Calculated properties

At the LAK on r2SCAN geometries level, an O atom (bonded to 1 In, 1 Ga and 1 Zn; 3.24 Å from the defect) at interstitial H (charge -1; as H on metal; nearest metals Ga at 1.6 Å, Zn at 3.0 Å, In at 3.0 Å, Zn at 3.1 Å and Ga at 3.2 Å) in amorphous InGaZnO4 (cooled at 270 K/ps) (remark: such values missed their lab check; a learned potential made the glass; usually not the lowest form at this charge; includes a lasting rearrangement of the glass) shows a NQCC C_Q for ¹⁷O of 4.48 MHz.